Simulation summary

compound	space group	system	theory	remark	magnetic moment [μB/atom]
FePdP	P4/nmm	(1 0 0) surface, 7.2 Å slab	HSE06 hybrid DFT	-	0.92
Cd₄FeOSe₄	I4̄	-	HSE06 hybrid DFT	-	0.40
Hf4Mn2Fe3Co3	P-1	-	r2SCAN meta-GGA	-	1.17
CuWO4	P21/c	(001) surface, 10.5 Å film	N12	not the ground state	0.17